compound; symmetry; case; method; remark; result
BaCoF6; R-3m; -; MS0; -; "near-Fermi-level density of states (DOS, window half-width ≈ 0.2 eV) 0.750 states/eV per atom; near-EF spin polarization 11.20 %; maximum site-projected spin moment 3.128 μ_B"
cubic intermetallic LaYAg2; Fm-3m; (1 1 0) slab, thickness t = 5.2 Å; r2SCAN+SOC; -; near-Fermi-level density of states (DOS, window half-width ≈ 0.2 eV) 1.255 states/eV per atom
hexagonal intermetallic Sc3RuAl3Sn2; P-62m; (10-10) slab, thickness t = 6.0 Å; HISS; -; near-Fermi-level density of states (DOS, window half-width ≈ 0.2 eV) 0.407 states/eV per atom
orthorhombic intermetallic VCr5; Cmmm; (0 1 0) slab, thickness t = 18.0 Å; r2SCAN; -; near-Fermi-level density of states (DOS, window half-width ≈ 0.2 eV) 0.650 states/eV per atom
tetragonal ordered LaGa0.8Al0.2; P4/mmm; (1 0 1) slab, thickness t = 7.3 Å; HSE06; -; near-Fermi-level density of states (DOS, window half-width ≈ 0.2 eV) 0.625 states/eV per atom
rhombohedral intermetallic Mg2Pd3Sn2; R3m; (11-20) slab, thickness t = 4.5 Å; PBEsol; -; near-Fermi-level density of states (DOS, window half-width ≈ 0.2 eV) 0.502 states/eV per atom
cubic intermetallic TaRu2In; Fm-3m; (1 1 0) slab, thickness t = 8.9 Å; WC; doubtful; near-Fermi-level density of states (DOS, window half-width ≈ 0.2 eV) 0.621 states/eV per atom
orthorhombic intermetallic Ni3Al; Pmmn; (0 0 1) slab, thickness t = 8.6 Å; r2SCAN; -; near-Fermi-level density of states (DOS, window half-width ≈ 0.2 eV) 1.216 states/eV per atom
orthorhombic BaCoSi2 (barium cobalt silicide); Pmmn; (1 0 0) slab, thickness t = 3.9 Å; r2SCAN; -; near-Fermi-level density of states (DOS, window half-width ≈ 0.2 eV) 0.767 states/eV per atom
Pt2Se3Te; P2/m; sheet, 2 layers; optB88-vdW; -; near-Fermi-level density of states (DOS, window half-width ≈ 0.2 eV) 0.216 states/eV per atom
tetragonal Co2NiB (cobalt nickel boride); I-4; (1 1 0) slab, thickness t = 11.8 Å; r2SCAN; doubtful: the cells may differ in a second way, such as a distortion that only some of them made, so their differences needn't come from the stated change; "near-Fermi-level density of states (DOS, window half-width ≈ 0.2 eV) 0.645 states/eV per atom; near-EF spin polarization -40.38 %"
RuNi2Cu2; R-3m; -; HSE06; -; near-Fermi-level density of states (DOS, window half-width ≈ 0.2 eV) 0.460 states/eV per atom
Ba2N; R-3m; (11-20) surface, 9.9 Å film; LDA; -; near-Fermi-level density of states (DOS, window half-width ≈ 0.2 eV) 0.455 states/eV per atom
monoclinic intermetallic Au8InSn2; C2/m; (1 0 0) slab, thickness t = 14.7 Å; LDA; doubtful; near-Fermi-level density of states (DOS, window half-width ≈ 0.2 eV) 0.378 states/eV per atom
tetragonal intermetallic UCuBi2; P4/nmm; (1 0 0) slab, thickness t = 6.8 Å; LDA; not the ground state; "near-Fermi-level density of states (DOS, window half-width ≈ 0.2 eV) 2.779 states/eV per atom; near-EF spin polarization 83.08 %; maximum site-projected spin moment 2.094 μ_B"
monoclinic PtSe4 (platinum selenide); P2_1/c; two-dimensional structure, layer count 1; r2SCAN+D3(BJ)+SOC; -; near-Fermi-level density of states (DOS, window half-width ≈ 0.2 eV) 0.320 states/eV per atom
tetragonal intermetallic HfIr5Al4; P4/mmm; (1 1 0) slab, thickness t = 4.2 Å; HSE06; -; near-Fermi-level density of states (DOS, window half-width ≈ 0.2 eV) 0.437 states/eV per atom
monoclinic PtV2S6 (platinum vanadium sulfide); C2/m; two-dimensional structure, layer count 1; r2SCAN; -; near-Fermi-level density of states (DOS, window half-width ≈ 0.2 eV) 0.182 states/eV per atom
SrCu2AsSb; P4/nmm; (100) surface, 6.6 Å film; HSEsol; -; near-Fermi-level density of states (DOS, window half-width ≈ 0.2 eV) 0.330 states/eV per atom
L10 RhV; -; (1 1 0) slab, thickness t = 3.8 Å; PBEsol; -; near-Fermi-level density of states (DOS, window half-width ≈ 0.2 eV) 1.446 states/eV per atom
monoclinic NbWTe4 (niobium tungsten telluride); Cm; two-dimensional structure, 2L; LDA; -; near-Fermi-level density of states (DOS, window half-width ≈ 0.2 eV) 0.593 states/eV per atom
tetragonal intermetallic Nb6PtGa; I4/mmm; (1 0 0) slab, thickness t = 7.1 Å; r2SCAN; -; near-Fermi-level density of states (DOS, window half-width ≈ 0.2 eV) 1.143 states/eV per atom
tetragonal ordered Ba0.5Sr0.25Ca0.25; P4mm; (1 1 0) slab, thickness t = 16.9 Å; WC; -; near-Fermi-level density of states (DOS, window half-width ≈ 0.2 eV) 1.041 states/eV per atom
Ca2Pd6Ga; C2/m; (001) surface, 5.9 Å film; HSE06; -; near-Fermi-level density of states (DOS, window half-width ≈ 0.2 eV) 0.218 states/eV per atom
tetragonal SnNiRhLaAs; P4/nmm; (1 0 1) slab, thickness t = 11.9 Å; optB86b-vdW; -; near-Fermi-level density of states (DOS, window half-width ≈ 0.2 eV) 0.676 states/eV per atom
tetragonal intermetallic IrRh8; I4/mmm; (0 0 1) slab, thickness t = 7.6 Å; HSE06; -; near-Fermi-level density of states (DOS, window half-width ≈ 0.2 eV) 1.404 states/eV per atom
orthorhombic intermetallic TiCoAl; Cmcm; (0 0 1) slab, thickness t = 8.0 Å; PBEsol; -; near-Fermi-level density of states (DOS, window half-width ≈ 0.2 eV) 0.856 states/eV per atom
orthorhombic intermetallic Y2Ni2Ga; Immm; -; LDA; -; near-Fermi-level density of states (DOS, window half-width ≈ 0.2 eV) 0.738 states/eV per atom
monoclinic CoGe2 (cobalt germanide); C2/m; -; LDA; -; near-Fermi-level density of states (DOS, window half-width ≈ 0.2 eV) 0.500 states/eV per atom
triclinic Au2GeBi2; P-1; -; LDA; -; near-Fermi-level density of states (DOS, window half-width ≈ 0.2 eV) 0.415 states/eV per atom
tetragonal intermetallic V2NiCu; P4/mmm; -; HSE06; -; "near-Fermi-level density of states (DOS, window half-width ≈ 0.2 eV) 0.564 states/eV per atom; average band velocity magnitude at EF 4.697 10⁵ m/s"
tetragonal intermetallic Zr2AuAg; P4/mmm; -; PBEsol; -; "near-Fermi-level density of states (DOS, window half-width ≈ 0.2 eV) 1.075 states/eV per atom; average band velocity magnitude at EF 4.554 10⁵ m/s; Hill shear modulus 36.16 GPa; Young's modulus (Voigt–Reuss–Hill average) 98.99 GPa; elastic modulus C11 137.7 GPa; elastic modulus C12 106.2 GPa"